Simulation summary

Mg₂ZnS₃ (Cc), temperature: 300, mass of: Zn, mass: 24.3
functional: Boltzmann equation in r2SCAN+rVV10, with Zn's mass set to 24.3
Γ_4ph/Γ_total of heat-carrying phonons at 300 K (r2SCAN, BTE, mass of one element changed): 12.6 %
phonon MFP at 50% κL accumulation at 300 K from the r2SCAN BTE with the atomic mass of one element modified: 81.6 nm
lattice thermal conductivity along the a axis at 300 K from the Boltzmann transport equation in r2SCAN with the atomic mass of one element changed: 29.18 W/m-K
κL along b at 300 K (r2SCAN, phonon BTE, modified mass for one element): 26.20 W/m-K
κph ∥ c (300 K, phonon BTE, DFT-r2SCAN, modified mass for one element): 29.12 W/m-K